Computed values

| compound | system | functional | remark | median energy of its other sites above the most stable [eV] |
|---|---|---|---|---|
| one additional O atom incorporated in an amorphous Ru$_{50}$Zr$_{50}$ matrix | averaged over structural models | r²SCAN on a learned potential's geometries | a learned potential made the glass; too high, as those sites weren't relaxed in DFT | 1.98 |